Calculated properties

We ran DFT (PBEsol) on a film with its surfaces parallel to the (010) planes of La₂OS₂ (slab thickness of about 8 Å, surface indexed in the ordered cell) and found that its E_vac − E_VBM is 4.78 eV.

We ran rMS-RPBEl on Y₂PdAs₂(112̄0) in P6₃mc, No. 186 (t_film = 6.4 Å) and found that its E_vac − E_VBM is 3.70 eV.

We ran HSE06 hybrid DFT on RbCl₂F(010) in Cm, No. 8 (t_film = 9.2 Å) and found that its E_vac − E_VBM is 7.23 eV.

When InGaAl₂P₂Sb₂(010) in Cm, No. 8 (t_film = 10.4 Å) is calculated with r2SCAN meta-GGA, the E_vac − E_VBM is 4.82 eV.

We ran DFT (PBEsol) on CaNi₂O₅(100) in Pmmn, No. 59 (t_film = 5.4 Å) and found that its E_vac − E_VBM is 4.42 eV.

We ran HSE03 on InRhO₃ perovskite(001) (t_film = 5.3 Å) and found that its E_vac − E_VBM is 6.12 eV.

When BeCdSe₂(010) in Pmc2₁, No. 26 (t_film = 20.9 Å) is calculated with r2SCAN meta-GGA, the E_vac − E_VBM is 5.69 eV.

We ran rVV10 on a 2D sheet of LuScS₂Br₂ in Pmm2, No. 25 (1L nanosheet) (remark: doubtful) and found that its E_vac − E_VBM is 6.81 eV.

When AgBO₂(110) in I4̄2d, No. 122 (t_film = 14.8 Å) is calculated with TASK, the E_vac − E_VBM is 5.55 eV.

When a sheet of Mn3PtS8 in R-3m (1 layer) is calculated with HISS, the E_vac − E_VBM is 6.52 eV.

When a 2D sheet of Ti₂SnPtSe₈ in C2/m, No. 12 (1L nanosheet) is calculated with r²SCAN+D3(BJ), the E_vac − E_VBM is 5.60 eV.

When Cd₃HgSeTe₃(010) in Cm, No. 8 (t_film = 9.1 Å) is calculated with r2SCAN meta-GGA, the E_vac − E_VBM is 5.57 eV.

We ran HISS on CaTiF₆(100) in C2/m, No. 12 (t_film = 12.3 Å) and found that its E_vac − E_VBM is 11.78 eV.

When NiAlS₂(110) in I4̄2d, No. 122 (t_film = 7.3 Å) is calculated with mBEEF, the E_vac − E_VBM is 5.96 eV.

We ran r2SCAN meta-GGA on CdSiP₂(110) in I4̄2d, No. 122 (t_film = 14.0 Å) and found that its E_vac − E_VBM is 5.68 eV.

We ran r²SCAN+rVV10 on the (110) surface of Si2GeSn in Fmm2 (13.0 Å film, hydrogen-capped) and found that its E_vac − E_VBM is 4.54 eV.

We ran HSE06 hybrid DFT on the (010) surface of CsAsH in C2/m (11.3 Å film) and found that its E_vac − E_VBM is 2.36 eV.

When CsScMnBr₆(112̄0) in P312, No. 149 (t_film = 10.2 Å) is calculated with r2SCAN meta-GGA, the E_vac − E_VBM is 6.14 eV.

We ran HSE06 hybrid DFT on Rb₂HgO₂(110) in I4/mmm, No. 139 (t_film = 11.6 Å) and found that its E_vac − E_VBM is 4.66 eV.

We ran r²SCAN+D3(BJ) on hexagonal Y₂O₃(101̄1) in P3̄m1, No. 164 (t_film = 16.6 Å) and found that its E_vac − E_VBM is 1.92 eV.

When KAuBr₃(100) in C2/m, No. 12 (t_film = 16.2 Å) is calculated with DFT (PBEsol), the E_vac − E_VBM is 5.36 eV.

When a sheet of In4S3Se3 in Pm (2 layers) is calculated with EV93 (remark: doubtful), the E_vac − E_VBM is 3.92 eV.

When a sheet of Cu2MoSe4 in I-42m (1 layer) is calculated with HSE12s, the E_vac − E_VBM is 5.94 eV.

When a 2D sheet of AlSCl in P3m1, No. 156 (2 layers thick) is calculated with SG4 (remark: doubtful), the E_vac − E_VBM is 7.65 eV.

When the (010) surface of Pb3Zn2S2Te3 in Cm (4.1 Å film) is calculated with r2SCAN meta-GGA, the E_vac − E_VBM is 5.30 eV.

When the (010) surface of Al2BAs3 in Imm2 (17.1 Å film) is calculated with optPBE-vdW, the E_vac − E_VBM is 4.80 eV.

When Pb₃SSeTe(110) in C2/m, No. 12 (t_film = 12.4 Å) is calculated with HSE06 hybrid DFT, the E_vac − E_VBM is 4.93 eV.

We ran HSE06 hybrid DFT on ZnInAsTe(112̄0) in R3m, No. 160 (t_film = 6.4 Å) and found that its E_vac − E_VBM is 5.49 eV.

We ran HSEsol on Y₂Ge₃N₄O₃(100) in P4̄2₁m, No. 113 (t_film = 11.7 Å) and found that its E_vac − E_VBM is 6.13 eV.

We ran DFT-LDA on a 2D sheet of MgSn₃O₄ (remark: doubtful) and found that its E_vac − E_VBM is 3.67 eV.

When PtAgO₂(110) in C2/m, No. 12 (t_film = 8.8 Å) is calculated with r2SCAN meta-GGA, the E_vac − E_VBM is 5.72 eV.

When Pb₃CdSeTe₃(010) in Amm2, No. 38 (t_film = 22.0 Å) is calculated with HISS, the E_vac − E_VBM is 5.01 eV.